Computed values

1. RuRh2Pt intermetallic (I4/mmm, no. 139), (100) surface plane, 7.6 Å thin film: DFT-PBEsol near-Fermi-level density of states (DOS, window half-width ≈ 0.2 eV) 1.694 states/eV per atom
2. CoAl5 intermetallic (P-3m1, no. 164): DFT-r2SCAN near-Fermi-level density of states (DOS, window half-width ≈ 0.2 eV) 0.398 states/eV per atom, spin polarization ratio near the Fermi energy -23.91 %, largest atomic spin magnetic moment 1.005 μB
3. titanium tantalum niobium carbide TiTa2NbC4 (P4/mmm, no. 123), (110) surface plane, 6.6 Å thin film: DFT-HSE06 (remark: doubtful) near-Fermi-level density of states (DOS, window half-width ≈ 0.2 eV) 0.206 states/eV per atom
4. SrAuAg intermetallic (P-6m2, no. 187), (11-20) surface plane, 9.4 Å thin film: rMS-RPBEl near-Fermi-level density of states (DOS, window half-width ≈ 0.2 eV) 0.359 states/eV per atom
5. TiAuCuIn intermetallic (F-43m, no. 216), (110) surface plane, 4.5 Å thin film: DFT-r2SCAN near-Fermi-level density of states (DOS, window half-width ≈ 0.2 eV) 0.842 states/eV per atom
6. AuAg6Zn2 intermetallic (C2/m, no. 12): r2SCAN+SOC (remark: doubtful) near-Fermi-level density of states (DOS, window half-width ≈ 0.2 eV) 0.232 states/eV per atom
7. Hf6Sb2As, (10-10)-cut slab, ~13 Å thick, indexed on the ordered crystal's axes: DFT-PBEsol near-Fermi-level density of states (DOS, window half-width ≈ 0.2 eV) 0.668 states/eV per atom
8. WAs2 (Cmc21), (110) surface, 12.6 Å film: DFT (LDA) near-Fermi-level density of states (DOS, window half-width ≈ 0.2 eV) 0.441 states/eV per atom